| Formula | Theory | Remark | Static dielectric constant ε0 |
|---|---|---|---|
| a-Se₀.₅₈As₀.₄₂ | r²SCAN | a learned potential made the glass | 10.6 |
| a-Ta₀.₅₂Si₀.₃₃Nb₀.₁₅O₂.₃₃ | r²SCAN | a learned potential made the glass | 12.8 |
| a-Al₀.₆₂Zr₀.₂₁La₀.₁₇O₁.₆ | r²SCAN | a learned potential made the glass | 15.0 |
| a-InZnGaOx (In:Zn:Ga = 56:36:8) | r²SCAN | a learned potential made the glass | 15.3 |
| a-Si₀.₆₅B₀.₁₇Mg₀.₁₂Al₀.₀₆O₁.₇₇ | r²SCAN | a learned potential made the glass | 4.82 |
| a-Si₀.₅₉P₀.₂₇Al₀.₁₄O₂.₀₆ | r²SCAN | a learned potential made the glass | 4.15 |
| a-Sn₀.₄₅Ge₀.₂₆In₀.₁₈Ga₀.₁₁O₁.₈₆ | r²SCAN | a learned potential made the glass | 14.0 |
| a-Ge₀.₃₈Se₀.₃₃Te₀.₂₉ | r²SCAN | a learned potential made the glass | 15.7 |
| amorphous aluminum hafnium yttrium oxynitride (Al₀.₄₆Hf₀.₂₇Y₀.₂₇O₀.₇₁₈N₀.₆₁₁) | r²SCAN | a learned potential made the glass | 17.4 |
| a-Zr₀.₇₈Al₀.₁₄Mg₀.₀₈Ox | r²SCAN | a learned potential made the glass | 20.9 |
| amorphous In65Sn21Si14 oxide | r²SCAN | a learned potential made the glass | 14.7 |
| amorphous Hf59Si30Al11 oxide | r²SCAN | a learned potential made the glass | 10.9 |